Formula & Symmetry & System & Functional & Remark & Electron effective mass m* [m0] \\
\hline
ordered W0.5Mo0.5O2 & Cm & - & PBE+D3(BJ) & doubtful & 0.65 \\
GeBiSbTe4 & P2_1/m & - & DFT (LDA) & - & 0.11 \\
SnGeSi4 & P3m1 & - & DFT (r2SCAN) & - & 0.30 \\
Ba4Y2ScInSe10 & Cm & - & DFT-PBEsol & - & 0.45 \\
Sc2O3 & Pbcn & - & DFT-PBEsol & - & 1.39 \\
beta-GaS & - & two-dimensional crystal, 1L & DFT (LDA) & doubtful & 0.21 \\
K4Se5S & Cm & - & DFT-PBEsol & - & 0.46 \\
ordered GaSe0.625Te0.125S0.25 & - & two-dimensional crystal & DFT (r2SCAN) & - & 0.23 \\
Sr4Se3S & Pm-3m & - & DFT (r2SCAN) & - & 0.40 \\
ordered Ga0.8Al0.2P0.4As0.6 & R3m & - & DFT (r2SCAN) & - & 0.12 \\
Ag2AlGaSe4 & I-4 & - & DFT-PBEsol & - & 0.09 \\
SnSi2Ge3 & Imm2 & - & DFT (r2SCAN) & - & 0.27 \\
Al3As2Sb & Imm2 & - & DFT (LDA) & - & 0.33 \\
LiPbOI & C2/m & - & DFT-PBE & - & 0.50 \\
Cu3VSeS3 & R3m & - & DFT (LDA) & - & 1.52 \\
HfSSe & C2/m & two-dimensional crystal, 1L & r2SCAN+D3(BJ) & - & 0.36 \\